Computed values

* AgInBi2 [Immm]: PET-OMAD-S (machine-learned potential) shear modulus (VRH average) 11.92 GPa, VRH Young's modulus 33.38 GPa, VRH Poisson's ratio 0.401, longitudinal sound speed in the polycrystalline material 2.696 km s⁻¹, transverse acoustic velocity v_T in polycrystalline form 1.097 km s⁻¹, Debye temperature from elastic constants 123.5 K